Calculations on a single Ru adatom on the Mo(110) surface whose outermost layer is one-quarter Pd with transition-state theory on r2SCAN+rVV10 (remark: not checked against measurements; the added element's arrangement is assumed) yield a rate per path of hopping in the easiest direction (25 °C) of 1.5e-09 s⁻¹, a rate per path of hopping in the easiest direction (100 °C) of 2.6e-05 s⁻¹, a rate per path of hopping in the easiest direction (250 °C) of 1.8 s⁻¹ and a rate per path of hopping in the easiest direction (400 °C) of 850 s⁻¹. Calculations on an isolated Nb adatom on 2 ML of pseudomorphic Nb on W(110) with transition-state theory on r2SCAN+rVV10 (remark: not checked against measurements; functionals disagree on its spin; the added element's arrangement is assumed) yield a rate per path of hopping in the easiest direction (25 °C) of 3.8e+09 s⁻¹, a rate per path of hopping in the easiest direction (100 °C) of 1.3e+10 s⁻¹ and a rate per path of hopping in the easiest direction (250 °C) of 5.2e+10 s⁻¹. Calculations on an isolated Mo adatom on Co(0001) with 0.25 ML of Mo substituted into the surface layer with transition-state theory on RPBE (remark: not checked against measurements; the added element's arrangement is assumed) yield a rate per path of hopping in the easiest direction (25 °C) of 43000 s⁻¹, a rate per path of hopping in the easiest direction (100 °C) of 1.7e+06 s⁻¹, a rate per path of hopping in the easiest direction (250 °C) of 1.1e+08 s⁻¹ and a rate per path of hopping in the easiest direction (400 °C) of 1.1e+09 s⁻¹. With transition-state theory on r2SCAN+rVV10 with PBEsol's prefactor, we obtain for a single Ru adatom on Ru(0001) with a 3:1 Ru:Bi mixed surface layer (remark: not checked against measurements; the program warned about an electronic state; the slab's magnetism may be an artefact; the clean slab's structure differs between functionals; the added element's arrangement is assumed) a rate per path of hopping in the easiest direction (25 °C) of 0.00043 s⁻¹, a rate per path of hopping in the easiest direction (100 °C) of 0.68 s⁻¹, a rate per path of hopping in the easiest direction (250 °C) of 3000 s⁻¹ and a rate per path of hopping in the easiest direction (400 °C) of 310000 s⁻¹. With transition-state theory on r2SCAN+rVV10, we obtain for a single Mo adatom on Cu(100) under 3% of biaxial compression (remark: not checked against measurements) a rate per path of hopping in the easiest direction (25 °C) of 1.2e+06 s⁻¹, a rate per path of hopping in the easiest direction (100 °C) of 2.2e+07 s⁻¹, a rate per path of hopping in the easiest direction (250 °C) of 6.2e+08 s⁻¹ and a rate per path of hopping in the easiest direction (400 °C) of 3.9e+09 s⁻¹. Calculations on isolated Ru(ads) on biaxially strained Ir(111) (ε = −1.5%, compressive) with transition-state theory on r2SCAN+rVV10 (remark: not checked against measurements) yield a rate per path of hopping in the easiest direction (25 °C) of 6e+08 s⁻¹, a rate per path of hopping in the easiest direction (100 °C) of 3.1e+09 s⁻¹, a rate per path of hopping in the easiest direction (250 °C) of 2e+10 s⁻¹ and a rate per path of hopping in the easiest direction (400 °C) of 5.7e+10 s⁻¹. Calculations on one Ge atom adsorbed on clean p(2×2)-reconstructed Si(100) with asymmetric dimers with transition-state theory on r2SCAN+rVV10 (remark: this method missed its lab check on barriers; the search for paths was incomplete; a lower route may have been missed; probably depends on the cell's size; assumes that the spin changes freely along the path) yield a rate per path of hopping in the easiest direction (25 °C) of 19 s⁻¹, a rate per path of hopping in the easiest direction (100 °C) of 3600 s⁻¹, a rate per path of hopping in the easiest direction (250 °C) of 1.4e+06 s⁻¹ and a rate per path of hopping in the easiest direction (400 °C) of 3.8e+07 s⁻¹. With transition-state theory on HSE06//r2SCAN+rVV10, we obtain for a lone C adatom on otherwise adsorbate-free α-Al₂O₃(0001) (remark: the same calculation in r2SCAN+rVV10 missed its lab check on barriers; the prefactor is assumed, and may be tenfold off) a rate per path of hopping in the easiest direction (25 °C) of 3.6e-12 s⁻¹, a rate per path of hopping in the easiest direction (100 °C) of 3.3e-07 s⁻¹, a rate per path of hopping in the easiest direction (250 °C) of 0.17 s⁻¹ and a rate per path of hopping in the easiest direction (400 °C) of 260 s⁻¹. With transition-state theory on rev-vdW-DF2, we obtain for a single Ge adatom on bare Ge(100), with buckled dimers (p(2×2)) (remark: the same calculation in r2SCAN+rVV10 missed its lab check on barriers; the prefactor is assumed, and may be tenfold off) a rate per path of hopping in the easiest direction (25 °C) of 20000 s⁻¹, a rate per path of hopping in the easiest direction (100 °C) of 1.3e+06 s⁻¹, a rate per path of hopping in the easiest direction (250 °C) of 1.6e+08 s⁻¹ and a rate per path of hopping in the easiest direction (400 °C) of 2.4e+09 s⁻¹. With transition-state theory on r2SCAN+rVV10 with PBEsol's prefactor, we obtain for a single adatom of Cu on the Pt(111) substrate capped with one pseudomorphic Ag layer (remark: not checked against measurements; the slab's magnetism may be an artefact; the added element's arrangement is assumed; only a scale, as the barrier is under 3 kT) a rate per path of hopping in the easiest direction (100 °C) of 1.7e+11 s⁻¹, a rate per path of hopping in the easiest direction (250 °C) of 3.5e+11 s⁻¹ and a rate per path of hopping in the easiest direction (400 °C) of 5.1e+11 s⁻¹. Calculations on a single Ir atom adsorbed on Ti(0001) with transition-state theory on r2SCAN+rVV10 with PBEsol's prefactor (remark: this method missed its lab check on barriers) yield a rate per path of hopping in the easiest direction (25 °C) of 5.3e+07 s⁻¹, a rate per path of hopping in the easiest direction (100 °C) of 4.4e+08 s⁻¹, a rate per path of hopping in the easiest direction (250 °C) of 5e+09 s⁻¹ and a rate per path of hopping in the easiest direction (400 °C) of 1.9e+10 s⁻¹. Calculations on one copper adatom on a 1×1 commensurate niobium overlayer two atomic layers thick on Ta(110) with transition-state theory on RPBE with r2SCAN+rVV10's prefactor (remark: not checked against measurements; the added element's arrangement is assumed) yield a rate per path of hopping in the easiest direction (25 °C) of 1.1e+08 s⁻¹, a rate per path of hopping in the easiest direction (100 °C) of 7e+08 s⁻¹, a rate per path of hopping in the easiest direction (250 °C) of 5.8e+09 s⁻¹ and a rate per path of hopping in the easiest direction (400 °C) of 1.9e+10 s⁻¹. Calculations on a single Ru atom adsorbed on Nb(110) with transition-state theory on r2SCAN+rVV10 (remark: this method missed its lab check on barriers) yield a rate per path of hopping in the easiest direction (25 °C) of 6800 s⁻¹, a rate per path of hopping in the easiest direction (100 °C) of 310000 s⁻¹, a rate per path of hopping in the easiest direction (250 °C) of 2.5e+07 s⁻¹ and a rate per path of hopping in the easiest direction (400 °C) of 2.8e+08 s⁻¹. With transition-state theory on HSE06//r2SCAN+rVV10 with r2SCAN+rVV10's prefactor, we obtain for an isolated V adatom on single-layer MoS₂ (remark: the same calculation in r2SCAN+rVV10 missed its lab check on barriers) a rate per path of hopping in the easiest direction (25 °C) of 3400 s⁻¹, a rate per path of hopping in the easiest direction (100 °C) of 260000 s⁻¹, a rate per path of hopping in the easiest direction (250 °C) of 3.7e+07 s⁻¹ and a rate per path of hopping in the easiest direction (400 °C) of 5.7e+08 s⁻¹. Calculations on a single Cu atom adsorbed on Mg(0001) with transition-state theory on r2SCAN+rVV10 (remark: this method missed its lab check on barriers; only a scale, as the barrier is under 3 kT) yield a rate per path of hopping in the easiest direction (25 °C) of 1.1e+12 s⁻¹, a rate per path of hopping in the easiest direction (100 °C) of 1.2e+12 s⁻¹, a rate per path of hopping in the easiest direction (250 °C) of 1.4e+12 s⁻¹ and a rate per path of hopping in the easiest direction (400 °C) of 1.5e+12 s⁻¹. With transition-state theory on r2SCAN+rVV10 with rev-vdW-DF2's prefactor, we obtain for a single molybdenum adatom on the clean tantalum-terminated (0001) surface of θ-TaN (remark: this method missed its lab check on barriers; the program warned about an electronic state; the slab's magnetism may be an artefact) a rate per path of hopping in the easiest direction (25 °C) of 1.6e+07 s⁻¹, a rate per path of hopping in the easiest direction (100 °C) of 1.7e+08 s⁻¹, a rate per path of hopping in the easiest direction (250 °C) of 2.6e+09 s⁻¹ and a rate per path of hopping in the easiest direction (400 °C) of 1.2e+10 s⁻¹. Calculations on a single Au adatom on Au(111) under 1.5% of biaxial tension with transition-state theory on r2SCAN+rVV10 (remark: not checked against measurements) yield a rate per path of hopping in the easiest direction (25 °C) of 4.3e+09 s⁻¹, a rate per path of hopping in the easiest direction (100 °C) of 1.4e+10 s⁻¹ and a rate per path of hopping in the easiest direction (250 °C) of 5.5e+10 s⁻¹. Calculations on an isolated Co adatom on a 1T-HfS₂ monolayer with transition-state theory on HSE06//r2SCAN+rVV10 with r2SCAN+rVV10's prefactor (remark: the same calculation in r2SCAN+rVV10 missed its lab check on barriers; the program warned about an electronic state; may depend on the cell and k-mesh; assumes that the spin changes freely along the path) yield a rate per path of hopping in the easiest direction (25 °C) of 120000 s⁻¹, a rate per path of hopping in the easiest direction (100 °C) of 4.2e+06 s⁻¹, a rate per path of hopping in the easiest direction (250 °C) of 2.4e+08 s⁻¹ and a rate per path of hopping in the easiest direction (400 °C) of 2.2e+09 s⁻¹. Calculations on a single Co adatom on clean AlN(101̄0) with transition-state theory on r2SCAN+rVV10 (remark: this method missed its lab check on barriers; functionals disagree on its spin) yield a rate per path of hopping in the easiest direction (25 °C) of 4.4e+06 s⁻¹, a rate per path of hopping in the easiest direction (100 °C) of 6.3e+07 s⁻¹, a rate per path of hopping in the easiest direction (250 °C) of 1.3e+09 s⁻¹ and a rate per path of hopping in the easiest direction (400 °C) of 7.1e+09 s⁻¹. With transition-state theory on RPBE with rev-vdW-DF2's prefactor, we obtain for one tantalum atom adsorbed on the bare (001) face of β-phase Mo₂N (remark: the same calculation in r2SCAN+rVV10 missed its lab check on barriers; the adatom is metastable, as it's lower once it enters or rearranges the surface) a rate per path of hopping in the easiest direction (25 °C) of 0.0017 s⁻¹, a rate per path of hopping in the easiest direction (100 °C) of 1.8 s⁻¹, a rate per path of hopping in the easiest direction (250 °C) of 5500 s⁻¹ and a rate per path of hopping in the easiest direction (400 °C) of 460000 s⁻¹. Calculations on a single F adatom on clean GaN(101̄0) with transition-state theory on PBEsol (remark: the same calculation in r2SCAN+rVV10 missed its lab check on barriers; the prefactor is assumed, and may be tenfold off) yield a rate per path of hopping in the easiest direction (25 °C) of 1.5e+06 s⁻¹, a rate per path of hopping in the easiest direction (100 °C) of 3.9e+07 s⁻¹, a rate per path of hopping in the easiest direction (250 °C) of 1.8e+09 s⁻¹ and a rate per path of hopping in the easiest direction (400 °C) of 1.6e+10 s⁻¹. Calculations on one gold atom adsorbed on the bare (0001) face of β-phase Si₃N₄ with transition-state theory on r2SCAN+rVV10 (remark: this method missed its lab check on barriers; the surface is metastable, as it has a lower form) yield a rate per path of hopping in the easiest direction (25 °C) of 2e-15 s⁻¹, a rate per path of hopping in the easiest direction (100 °C) of 6.1e-10 s⁻¹, a rate per path of hopping in the easiest direction (250 °C) of 0.0011 s⁻¹ and a rate per path of hopping in the easiest direction (400 °C) of 3.2 s⁻¹. Calculations on a single Mo atom adsorbed on Rh(100) with transition-state theory on r2SCAN+rVV10 (remark: this method missed its lab check on barriers; the program warned about an electronic state) yield a rate per path of hopping in the easiest direction (25 °C) of 1.1e-09 s⁻¹, a rate per path of hopping in the easiest direction (100 °C) of 2.3e-05 s⁻¹, a rate per path of hopping in the easiest direction (250 °C) of 1.9 s⁻¹ and a rate per path of hopping in the easiest direction (400 °C) of 1000 s⁻¹. Calculations on one Pt atom adsorbed on O-covered TiN(111) (1 ML O at the positions of the next N plane) with transition-state theory on rev-vdW-DF2 with r2SCAN+rVV10's prefactor (remark: the same calculation in r2SCAN+rVV10 missed its lab check on barriers; the adatom is metastable, as it's lower once it enters or rearranges the surface; an idealized termination) yield a rate per path of hopping in the easiest direction (25 °C) of 2.5e+08 s⁻¹, a rate per path of hopping in the easiest direction (100 °C) of 2.1e+09 s⁻¹, a rate per path of hopping in the easiest direction (250 °C) of 2.3e+10 s⁻¹ and a rate per path of hopping in the easiest direction (400 °C) of 8.8e+10 s⁻¹. Calculations on a single Mn adatom on bare tetragonal W2N(001), of the β-Mo2N type with transition-state theory on rev-vdW-DF2 (remark: the same calculation in r2SCAN+rVV10 missed its lab check on barriers; the adatom is metastable, as it's lower once it enters or rearranges the surface; the surface is metastable, as it has a lower form) yield a rate per path of hopping in the easiest direction (25 °C) of 16 s⁻¹, a rate per path of hopping in the easiest direction (100 °C) of 3000 s⁻¹, a rate per path of hopping in the easiest direction (250 °C) of 1.2e+06 s⁻¹ and a rate per path of hopping in the easiest direction (400 °C) of 3.3e+07 s⁻¹. With transition-state theory on RPBE with r2SCAN+rVV10's prefactor, we obtain for a single F atom adsorbed on Ag(111) (remark: the same calculation in r2SCAN+rVV10 missed its lab check on barriers) a rate per path of hopping in the easiest direction (25 °C) of 9.7e+10 s⁻¹.